amorphous form of InGaZnO4, In atom (bonded to 5 O; to 6 O without the defect; 2.81 Å from the defect) at an O vacancy holding one H (charge -1; as H on metal; the missing O was bonded to 1 In, 1 Ga and 1 Zn; nearest metals In at 1.5 Å, Ga at 1.6 Å, Ga at 2.6 Å, Ga at 3.5 Å and Ga at 3.6 Å) by LAK on r²SCAN geometries (remark: such values missed their lab check, which had only other elements; a learned potential made the glass; the structure isn't a minimum in HSE06; metals trap two of the electrons, and in HSE06 such forms are almost never as stable as charge +1) => quadrupole coupling C_Q of ¹¹⁵In 309 MHz